When Pb$_5$HfV$_4$O$_{15}$ in Pmm2 is calculated with r2SCAN meta-GGA, the net spin moment is 0.0 μB per atom.

When Rb$_2$V$_2$Zn$_5$Sb$_2$ in Cmcm is calculated with DFT (PBE), the net spin moment is 0.0 μB per atom.

When LiAsCr4O8 in I-4m2 (+1% biaxial strain in the (001) plane, other dimensions held) is calculated with DFT (PBEsol), the net spin moment is 0.0 μB per atom.

We ran DFT (PBE) on Co$_3$NiIn$_2$ in Amm2 and found that its net spin moment is 0.7 μB per atom.

We ran DFT (PBEsol) on Heusler Ru$_2$MnSn (remark: not the ground state) and found that its net spin moment is 0.8 μB per atom.

We ran DFT (PBE) on EuRh$_2$As$_2$ in I4/mmm and found that its net spin moment is 1.4 μB per atom.

When Al$_3$V$_3$As$_8$ in R3 is calculated with DFT (PBE), the net spin moment is 0.6 μB per atom.

When antiperovskite Co$_3$InN (at the lattice parameters of Co$_3$CdN) is calculated with WC, the net spin moment is 0.5 μB per atom.

When MnBi$_2$Se$_4$ in C2/m (biaxially strained by -0.5% in the (001) plane) is calculated with DFT (PBEsol), the net spin moment is 0.7 μB per atom.

We ran r2SCAN+rVV10 on TaReS$_3$Se in P3m1 and found that its net spin moment is 0.1 μB per atom.

We ran r2SCAN meta-GGA on Sr2MgReO6 in Fm-3m and found that its net spin moment is 0.1 μB per atom.

When Ni in Fm-3m (spins ferromagnetic) is calculated with optB88-vdW, the net spin moment is 0.6 μB per atom. When Ni (fcc, Fm-3m) is measured, the saturation moment per atom is 0.6 μB.

When LiCoF$_4$ in P2$_1$/c is calculated with DFT (PBE) (remark: not the ground state), the net spin moment is 0.7 μB per atom.

We ran r2SCAN meta-GGA on MnFeNiO$_4$ in Imma (7.5 GPa) and found that its net spin moment is 0.1 μB per atom.

When HfZr$_2$VN$_4$ in C2/m is calculated with DFT (PBEsol), the net spin moment is 0.1 μB per atom.

When Fe$_3$TlSe$_3$ in P6$_3$/m (spin-polarized, FM) is calculated with DFT-LDA, the net spin moment is 0.9 μB per atom.

We ran WC on ErMg$_2$ in P6$_3$/mmc and found that its net spin moment is 0.8 μB per atom.

We ran DFT (PBEsol) on MnFe$_2$Pd$_4$Ni$_5$ in Pmm2 (biaxially strained by +2% in the (001) plane) and found that its net spin moment is 1.2 μB per atom.

When GeMn2O4 in Fd-3m is calculated with HSE06 hybrid DFT (remark: not the ground state), the net spin moment is 1.4 μB per atom.

We ran DFT (PBEsol) on skutterudite FeSb$_3$ and found that its net spin moment is 0.3 μB per atom.

We ran BLYP on CoNi in Fd$\bar{3}$m and found that its net spin moment is 1.1 μB per atom. When Co0.5Ni0.5 (alloy, fcc, Fm-3m) is measured, the saturation moment per atom is 1.173 μB (298 K).

When Fe$_3$CoPt$_4$Mn$_4$ in Pmm2 is calculated with DFT (PBEsol), the net spin moment is 2.2 μB per atom.

We ran DFT (PBEsol) on Li$_2$VGaO$_4$ in P2/m (at the lattice parameters of Li$_2$VAlO$_4$) and found that its net spin moment is 0.2 μB per atom.

We ran HSE03 on Mg2CuZnO4 in R3m and found that its net spin moment is 0.1 μB per atom.